Simulation summary

Calculations on Ga$_2$Ir$_2$CoMnTi$_2$ in P$\bar{4}$m2 with r2SCAN meta-GGA yield a bulk modulus of 182 GPa.
With r²SCAN+U+rVV10, we obtain for C5H11MnNO6 in Cc a bulk modulus of 26 GPa.
With r2SCAN meta-GGA, we obtain for SrRh2Cu4 in I4/mmm a bulk modulus of 129 GPa.
Calculations on Sn$_4$CuS$_8$ in F$\bar{4}$3m with r2SCAN meta-GGA yield a bulk modulus of 58 GPa.
Calculations on La3Os2O10 in C2/m with r2SCAN meta-GGA yield a bulk modulus of 133 GPa.
With r2SCAN meta-GGA, we obtain for Hf3TiFe4 in P4/mmm a bulk modulus of 167 GPa.
With r²SCAN+rVV10, we obtain for AlInNa$_2$S$_4$ in I$\bar{4}$ a bulk modulus of 34 GPa.
Calculations on AlZn$_2$IrLa in Imm2 with r2SCAN meta-GGA yield a bulk modulus of 94 GPa.
Calculations on GaCo$_2$Tb$_6$ in Immm with r2SCAN meta-GGA yield a bulk modulus of 55 GPa.
Calculations on CuCoY$_3$ in C2/m with r2SCAN meta-GGA yield a bulk modulus of 49 GPa.
Calculations on NiLa$_6$Sb$_2$ in P$\bar{6}$2m with r²SCAN+rVV10 yield a bulk modulus of 46 GPa.
With r2SCAN meta-GGA, we obtain for NiGdSi$_2$ in Cmcm a bulk modulus of 128 GPa.
With r2SCAN meta-GGA, we obtain for Sn$_2$Cu$_4$Y$_3$Si$_2$ in Immm a bulk modulus of 101 GPa.
With r2SCAN meta-GGA, we obtain for ScPdSi in Pnma a bulk modulus of 135 GPa.
Calculations on La3Ni2Zn2 in C2/m with r2SCAN meta-GGA yield a bulk modulus of 53 GPa.
With r2SCAN meta-GGA, we obtain for CdBeO2 in I-42d a bulk modulus of 154 GPa.
With r²SCAN+U, we obtain for Co$_2$K$_6$O$_7$ in P2$_1$/c a bulk modulus of 39 GPa.
Calculations on AlMoCo$_2$ in P4/mmm with r2SCAN meta-GGA yield a bulk modulus of 170 GPa.
With r2SCAN meta-GGA, we obtain for La2RhCuAu in P21/m a bulk modulus of 67 GPa.
With r2SCAN meta-GGA, we obtain for Ti$_2$InSr$_3$O$_9$ in P$\bar{3}$m1 a bulk modulus of 157 GPa.
Calculations on Y2Mn3Al in R-3m with r2SCAN meta-GGA yield a bulk modulus of 64 GPa.
Calculations on CrYSeO$_6$ in P$\bar{3}$1c with r²SCAN+U yield a bulk modulus of 171 GPa.
Calculations on Rh$_3$CrAs$_4$ in Pm with r2SCAN meta-GGA yield a bulk modulus of 142 GPa.
With r2SCAN meta-GGA, we obtain for CuIrZrHf in F$\bar{4}$3m a bulk modulus of 172 GPa.